The recoil ejection of Al from the surface of bare Al(100) (kick 25° from the outward normal at a random open azimuth to the Al atom, which has 8 Al-Al bonds to the surface and is outermost, 1.27 nm² cell at 0 K, one trajectory after a recoil of 5.666 eV) was studied in r2SCAN molecular dynamics, where its restoring force on the aluminum atom at t = 9.88 fs equals 0.76 eV/Å, its restoring force on the aluminum atom at t = 18.82 fs equals 0.79 eV/Å, its restoring force on the aluminum atom at t = 28.19 fs equals 0.91 eV/Å, its restoring force on the aluminum atom at t = 38.02 fs equals 1.06 eV/Å, its restoring force on the aluminum atom at t = 50.18 fs equals 1.17 eV/Å and its restoring force on the aluminum atom at t = 61.33 fs equals 1.20 eV/Å.
Within r2SCAN molecular dynamics, the recoil ejection of Al from the surface of pristine AlN(10-10) (one trajectory with 13.92 eV imparted along the outward normal to Al lying 0.21 Å below the uppermost atom and held to the surface by 3 Al-N bonds, 0.93 nm² surface cell at 0 K) is found to have a restoring force on the aluminum atom at t = 54.19 fs of 1.67 eV/Å, a restoring force on the aluminum atom at t = 67.59 fs of 1.21 eV/Å and a restoring force on the aluminum atom at t = 83.06 fs of 0.60 eV/Å.